First-principles data

p(2×2) buckled-dimer reconstruction of clean Si(100), band of the Si-N stretch of N bonded to two C and Si (mixed with the motion of the slab's own bonds; symmetric N-C stretch of CH3 bonded to N; one mode per cell) at the reacting site after the step SiMe3(NMe2) → SiMe3* + NMe2*, lateral cell size 1.2 nm²
functional: rev-vdW-DF2
remark: not checked against measurements; the product may have lower forms
infrared intensity (per cell, field normal to the surface): 3.9 km/mol

(101) surface of α-cristobalite SiO₂ with 4.9 Q³ silanols/nm², band of the Si-O stretch of O bonded to Hf and Si (one mode per cell) at the reacting site after the step O-H* + Hf(OMe)4 → O-Hf(OMe)3* + MeOH, lateral cell size 1.6 nm²
functional: rev-vdW-DF2
remark: not checked against measurements; the product may have lower forms
infrared intensity (per cell, field normal to the surface): 500 km/mol

β-Si₃N₄(0001) with NH₂ and NH coverages of 6.0 and 6.0 nm⁻², band of the umbrella of CH3 bonded to N (3 modes per cell) at the reacting site after the step N-H* + Hf(NEtMe)4 → N-Hf(NEtMe)3* + HNEtMe, lateral cell size 1.5 nm²
functional: r2SCAN+rVV10
remark: not checked against measurements; the product may have lower forms
infrared intensity (per cell, field normal to the surface): 0.6 km/mol

AlN(101̄0) surface with each top-layer Al capped by one NH₂ and each top-layer N by one H, band of the wag of NH2 bonded to Al and Hf (mixed with the twist of NH2 bonded to Al and Hf; one mode per cell) at the reacting site after the step N-H* + HfCl4 → N-HfCl3* + HCl, lateral cell size 0.9 nm²
functional: GGA-PBEsol
remark: not checked against measurements; the product may have lower forms
infrared intensity (per cell, field normal to the surface): 29 km/mol

hydroxyl-terminated α-Al₂O₃(0001) (15.3 μ-OH/nm²), band of the bend of CH bonded to two C (the 6th highest in wavenumber of 7 such; one mode per cell) at the reacting site after the step O-H* + Hf(MeCp)2Me(OMe) → O-Hf(MeCp)2(OMe)* + CH4, lateral cell size 1.4 nm²
functional: GGA-PBEsol
remark: not checked against measurements; the product may have lower forms
infrared intensity (per cell, field normal to the surface): 1.2 km/mol

hydroxylated monoclinic HfO2(-111), with 2.3 terminal OH and 2.3 bridging OH per nm², band of the bend of CH bonded to two C (the 6th highest in wavenumber of 9 such; 3 modes per cell) at the reacting site after the step OH* + aniline → NHPh* + H2O, 1.3 nm² cell
functional: r2SCAN+rVV10
remark: not checked against measurements; the product may have lower forms
infrared intensity (per cell, field normal to the surface): 2.6 km/mol

hydrogen-terminated germanium (100)-(2×1) with one hydrogen atom at each end of every dimer, band of the symmetric C-H stretch of CH3 bonded to N (mixed with the C-H stretch of CH2 bonded to C and N; the higher in wavenumber of 2 such; one mode per cell) at the reacting site after the step Ge-H* + Hf(NEtMe)4 → Ge-Hf(NEtMe)3* + HNEtMe, lateral cell size 1.3 nm²
functional: GGA-PBEsol
remark: not checked against measurements; the product may have lower forms
infrared intensity (per cell, field normal to the surface): 0.1 km/mol